Calculated properties

PBEsol on r2SCAN+rVV10 geometries predicts that a (100) slab in vacuum with 6 cation layers cleaved from bulk θ-Al2O3 (space group C2/m) (indices in the a, b, c = 11.8, 2.9, 5.6 Å setting, adsorbate-free) (remark: not checked against measurements) has a surface energy (mean of both faces) of 0.7 J/m², an energy relative to the bulk α (corundum, R-3c) phase of 218.4 meV per cation, an energy of the crystal that it was cut from relative to the bulk α (corundum, R-3c) phase of 94.7 meV per cation and a magnitude of the difference between its faces' vacuum levels of 0.00 eV. LAK gives La on Hf's site in a stack of orthorhombic Hf0.5Zr0.5O2 between W(001) electrodes (2.4 Å from the electrode's outer plane at interface 1, at a site bonded to 6 O, 7.5×10¹³ per cm²) (remark: one site in one model; includes another atom's leaving its site) a number of Bader electrons that the electrode gains from the defect of -0.11 and a Bader charge of the La atom of 1.97 e. PBEsol ΔSCF on HSE06 geometries predicts that a Si atom (bonded to 1 O at 1.65 Å, 1 Cl at 2.08 Å and 2 Si at 2.29 to 2.31 Å; bonded to the added Cl; 0.8 Å into the Si from the Si/SiO2 interface at the channel's upper face) at a Si dangling bond (backed by two Si and one O) with added Cl (charge 0; 0.2 Å into the Si from the Si/SiO2 interface at the channel's upper face) in a stack of HfO2 on SiO2/Si(001) (remark: atoms' shifts narrowly missed their lab check; one small model of the interface; the frozen core made Si's shifts 12% too large in test molecules) has a core-level Si 2p binding-energy shift (relative to the mean line inside the Si without the defect) of 1.52 eV, an initial-state part of the Si 2p shift (relative to the mean line inside the Si without the defect) of 0.97 eV and a final-state (screening) part of the Si 2p shift (relative to the mean line inside the Si without the defect) of 0.55 eV. PBEsol predicts that Ga-substituted wurtzite Al0.75Sc0.25N (8.33% cation-site substitution) ((0001) film, equibiaxial strain -1%, one SQS realization (Al32Sc12Ga4N48), single polarization domain) (remark: not checked against measurements) has a piezoelectric constant e33 of 1.89 C/m², a piezoelectric constant e31 of -0.74 C/m², a piezoelectric constant e15 of -0.36 C/m² and a piezoelectric constant e31,f of a clamped film of -1.68 C/m². r2SCAN+rVV10//rev-vdW-DF2 predicts that the reaction Ta(CH3)3Cl2(g) + 5 AlI3(g) → Ta(s) + 3 Al(CH3)I2(g) + 2 AlClI2(g) + 5/2 I2(g) (remark: this method missed its lab check, putting depositions too far uphill) has an electronic reaction energy of 3.83 eV, a reaction free energy with each gas at 1 bar (200 °C) of 2.68 eV, a reaction free energy with each gas at 1 bar (300 °C) of 2.45 eV and a reaction free energy with each gas at 1 bar (400 °C) of 2.22 eV. r2SCAN+rVV10 predicts that a 6-layer stack of MoS2 in AbA BcB CaC AbA BcB CaC stacking (sites lettered from the bottom, anions in capitals) has a lattice constant (fixed at the lone layer's) of 3.171 Å, an electrostatic potential step (vacuum above minus below) of -279.2 mV and an out-of-plane 2D polarization (positive upward) of -2.472 pC/m. optB88-vdW//rev-vdW-DF2 predicts that the reaction CCO* → CO* + C* on Ir(111) precovered with 3.9 CO per nm² (slab cell with a surface area of 1.03 nm²) (remark: not checked against measurements) has a reaction energy (each species adsorbed separately) of -0.48 eV. transition-state theory on rev-vdW-DF2//r2SCAN+rVV10 gives HfCl4 adsorbed on a full inhibitor layer of (dimethylamino)trimethylsilane (bound by SiMe3(NMe2) → SiC5H14N* + ½ H2; 2.0 per nm²), less one molecule per cell, on bare Mo(110) surface (1.54 nm² periodic slab, gas held at 10 Pa) (remark: not checked against measurements; with estimated vibrations) a log10 of the equilibrium fractional coverage by the intact molecule, ignoring reactions (250 °C) of 0.0. harmonic transition-state theory on optB88-vdW//rev-vdW-DF2 gives the reaction CO2* → CO* + O* on Si-terminated CoSi2(111) precovered with 3.6 CO per nm² (slab cell with a surface area of 1.12 nm²) (remark: the same calculation in rev-vdW-DF2 missed its lab check on clean surfaces' barriers; any barrier to entering the layer is left out) a log10 of the reaction probability per collision from the gas (300 °C, if the layer doesn't block it) of -2.0. r2SCAN ΔSCF on r2SCAN+rVV10 geometries predicts that a Si atom (in C3H7Cl2Si; bonded to C and 2 Cl, and to O of the surface) of reacted Si(nPr)Cl3 (split into C3H7Cl2Si (on O) and Cl (on Si)) on dehydrated amorphous SiO2 surface exposing strained silicon atoms and bearing 1.4 free OH groups per square nanometer (surface concentration Γ = 0.69 nm⁻²) (remark: its lab check passed, but had no case like this; one small patch, and a learned potential made the glass; the surface is metastable, as it has a lower form; other products may be lower) has a core-level Si 2p3/2 binding energy (from the vacuum level of the adsorbate-free surface, calibrated to one measured line) of 108.34 eV, a core-level Si 2p3/2 binding-energy shift (relative to the substrate's own line) of -0.47 eV, an initial-state part of the Si 2p3/2 shift (relative to the substrate's own line) of -0.07 eV and a final-state (screening) part of the Si 2p3/2 shift (relative to the substrate's own line) of -0.40 eV. B2GP-PLYP-D3(BJ)//ωB97X-D3(BJ) gives dissociative electron attachment to gas-phase SiF2BrI yielding F⁻ and SiFBrI (remark: not checked against measurements) a thermochemical threshold energy at 0 K of 3.10 eV. transition-state theory on rev-vdW-DF2//r2SCAN+rVV10 (no better than guessing on published processes) gives the initial uptake of bis(tert-butylimido)bis(dimethylamido)molybdenum after the inhibitor acetylacetone (enol) (100 Pa; a full layer wherever it stays) on Mo(110) (clean) vs. a-SiO2 (4.1 OH nm⁻²) (precursor partial pressure 10 Pa) (remark: this method missed its lab check on sticking probabilities; first steps on ideal surfaces, not a film's selectivity; one patch of a glass that a learned potential made; the slab has a lower form; this approach missed its lab check on selectivity; uptake on Mo(110) may be too low; uptake on SiO2 may be too high) a log10 of the uptake rate on Mo(110) over that on SiO2 (150 °C) of -57.7, a log10 of the uptake rate on Mo(110) over that on SiO2 (250 °C) of -48.6 and a log10 of the uptake rate on Mo(110) over that on SiO2 (350 °C) of -42.4. PBEsol gives interstitial F at the RuAl(110)/Si-terminated 3C-SiC(111) interface (1 solute per 1.64 nm², 13:20 surface unit cell match, twist angle 16.1°, SiC strain 0.8% and -1.3%) (remark: the same calculation in r2SCAN missed its lab check; an idealized interface, with no sites tried inside the SiC) a Rice-Wang change in the work of separation per solute atom (negative if embrittling) (solute on the RuAl fracture surface) of -1.44 eV. r2SCAN on HSE06 geometries predicts that a F dopant on an O site in HfO2 (hafnia) [Pca2_1] (charge 0, spin 1/2, on the O site with 3 Hf at a mean 2.10 Å, about C1 symmetry, nucleus: O with 3 Hf at 2.03 to 2.17 Å, 2.17 Å from the atom with the most spin) (remark: this charge is never the stable one; the electron may be partly the host's own; in a test radical the isotropic part was over 25% off the all-electron value) has an isotropic ¹⁷O hyperfine coupling a of -17.3 MHz and an axial ¹⁷O hyperfine coupling b (A∥ = a + 2b) of -5.53 MHz. LAK with a full core hole on r2SCAN geometries predicts that an O atom (neighbours Ga at 1.82 Å (which has 4 O), In at 2.06 Å (5 O), In at 2.15 Å (5 O)) in a-In–Ga–Zn–O with cation ratio In:Ga:Zn = 4:2:3 (quenched sample no. 4, free of defects, convolved with a 1 eV broadening function, energies calibrated on the observed peak of ZnO) (remark: not checked against measurements; a learned potential made the glass) has a peak cross-section of the O K-edge absorption (1st of 5 peaks) of 0.84 Mb, a peak cross-section of the O K-edge absorption (2nd of 5 peaks) of 0.70 Mb, a peak cross-section of the O K-edge absorption (3rd of 5 peaks) of 0.70 Mb, a peak cross-section of the O K-edge absorption (4th of 5 peaks) of 0.56 Mb and a peak cross-section of the O K-edge absorption (5th of 5 peaks) of 0.40 Mb. HSE06 on r2SCAN geometries predicts that an In atom (neighbours O at 2.07, 2.12, 2.23 and 2.31 Å; H at 1.83 Å; nearest metal Zn at 3.17 Å; 1.83 Å from the defect) at an O vacancy holding one H (charge +1; as H on metal; the missing O was bonded to 3 In; nearest metals In at 2.1 Å, In at 2.1 Å, In at 2.6 Å, In at 3.3 Å and Zn at 3.5 Å) in amorphous In-Ga-Zn oxide (In:Ga:Zn = 2:1:2) (remark: such values missed their lab check, which had only other elements; a learned potential made the glass) has a quadrupole coupling C_Q of ¹¹⁵In of 237 MHz and a field-gradient asymmetry η of 0.80.